First-principles data

Calculations on chain-C6 adsorbed on Co/Si-terminated CoSi(100) (chain-C6: a chain of bare carbon atoms) with rev-vdW-DF2 (remark: this method missed its lab check) yield an E_form using CH4 gas and H2 gas as references of 11.43 eV.
With ωB97M-V/C-PCM//B3LYP-D4, we obtain for Si-H bond oxidation by HOCl in aqueous solution (Si cluster model SiH(SiH3)2-H) (+3 explicit H2O, 1 M etchant, 1-step oxidation) (remark: this method missed its lab check; the change with temperature is unreliable; B3LYP-D4 and ωB97M-V disagree, so the saddle may be misplaced) a log10(k_Eyring/s⁻¹) per bond at 80 °C with 1 mol/L etchant of -11.0.
Calculations on Al(N(CH3)2)(CH3)2 adsorbed on Mo(110) with detailed balance with unit sticking on rev-vdW-DF2 (remark: this method missed its lab check on binding energies; some starts fell apart, so it may be short-lived) yield a log10(k_des/s⁻¹) at 200 °C of -6.7, a log10(k_des/s⁻¹) at 300 °C of -2.2 and a log10(k_des/s⁻¹) at 400 °C of 0.9.
With B3LYP-D4/C-PCM with no outer waters, we obtain for the aqueous species RuF(OH)3(H2O)2⁻ (six-coordinate octahedral, total spin 1/2) a Ru-F distance of 2.047 Å, a length of the shortest Ru–OH bond of 1.964 Å, a longest Ru–O(hydroxide) bond length of 2.048 Å, a length of the shortest Ru–OH₂ bond of 2.182 Å and a longest Ru–O(aqua) distance of 2.196 Å.